DFT results

| Crystal | Space group | System | Theory | Ionization potential [eV] |
|---|---|---|---|---|
| Ca4PbTe5(100) slab | I4/mmm, no. 139 | 9.0 Å thick film | DFT-PBEsol | 4.5 |
| Al4PAsSb2(010) slab | Cm, no. 8 | 10.4 Å thick film | HSEsol | 5.6 |